Computed values

compound  space group  system  method  remark  result
cubic Laves phase TiCo2  -  Mg incorporated on the Co sublattice, sublattice concentration 1/16  r2SCAN meta-GGA  -  lattice parameter a 6.634 Å; mean distance between the dopant and its 6 nearest neighbours 2.406 Å; change in average atomic volume 2.567 %
orthorhombic Ge1 Pt1 Te1  Pca21  -  r2SCAN meta-GGA  -  lattice parameter a 6.292 Å; b 6.342 Å; c-axis lattice parameter 6.278 Å
Nb2Cu  I4/mcm  (101) surface, 13.3 Å film  r2SCAN meta-GGA  -  nearest-neighbor distance averaged over all atoms 2.574 Å; slab thickness d between the centres of the outermost atoms 11.82 Å; shortest interatomic contact 2.420 Å
tetragonal Be12 W1  I4/mmm  neutral W vacancy, supercell size: 52 atoms  HSE06 hybrid DFT  -  DOS within ~0.4 eV of EF 0.131 states/eV per atom
trigonal C3 Si2 W1  P3m1  neutral C vacancy (next to 4 Si), 24-atom cell, μi = μi(pure element)  HSE06 hybrid DFT  doubtful: it includes the strain energy of another functional's geometry  defect formation enthalpy ΔHf 2.06 eV
D03 WTa3  Fm-3m  -  MS2  -  calculated energy gap 0.00 eV
tetragonal Co4 In1 Se8  I-4m2  P incorporated on the Se sublattice (3-fold site), sublattice concentration 1/16  PET-OMAD-S (machine-learned potential)  -  energy of substitution 0.48 eV
rhombohedral Al5 As1 P1 Sb3  R3m  Ge incorporated on the Al sublattice (next to 3 P and 1 Sb), sublattice concentration 1/20  HSE06 hybrid DFT  doubtful  cell spin magnetic moment 0.500 Bohr magnetons; largest atomic spin magnetic moment 0.077 Bohr magnetons
SrAgZn2In  Imm2  (100) surface, 8.7 Å film  r2SCAN meta-GGA  -  nearest-neighbor distance averaged over all atoms 2.743 Å; slab thickness d between the centres of the outermost atoms 6.632 Å; shortest interatomic contact 2.528 Å
trigonal Ag2 Al4 Cu1 Ir1  P3m1  -  DFT (PBEsol)  -  C33 195.5 GPa; C44 31.84 GPa; Voigt-Reuss-Hill Poisson ratio ν_VRH 0.361; polycrystalline longitudinal sound velocity 4.898 km/s; transverse sound velocity vt of the polycrystalline aggregate 2.283 km/s; θD^el 306.9 K
hexagonal C8 La1  P6/mmm  (10-10) surface plane, film thickness 8.6 Å  r²SCAN+SOC  -  DOS within ~0.2 eV of EF 0.240 states/eV per atom
angelellite (Fe4As2O11)  P-1  -  PBEsol+DMFT  not the ground state  largest screened d-shell local moment in the paramagnetic phase 4.724 Bohr magnetons; largest equal-time local magnetic moment of any d shell 4.750 Bohr magnetons